First-principles data

| compound | symmetry | system | theory | cell length a [Å] | lattice parameter c [Å] | average of the 12 shortest interatomic distances from the doping site [Å] | relative change in volume per atom [%] |
|---|---|---|---|---|---|---|---|
| Co4 Ni3 Pd3 | P3m1, no. 156 | substitutional copper on the nickel site (next to 9 Ni and 3 Pd), 16.7% Cu-doped | r2SCAN meta-GGA | 2.604 | 20.79 | 2.597 | 0.371 |